DFT results

* CS2 (Ima2): PBEsol theoretical energy gap 1.55 eV
* As2Ca4Se (P-6m2): MACE-MPA-0 (machine-learned potential) elastic stiffness constant C44 11.36 GPa, Poisson's ratio (Voigt–Reuss–Hill average) 0.346, v_L (polycrystal) 4.566 km s⁻¹, transverse wave speed c_T in a polycrystalline solid 2.216 km s⁻¹, elastic Debye temperature θ_D 223.4 K